Calculated properties

crystal & space group & functional & volume [Å³/atom] \\
\hline
La$_{2}$CoSi & Amm2 & DFT-r2SCAN & 24.8 \\
SrIrGa$_{4}$ & Pmma & DFT-r2SCAN & 19.5 \\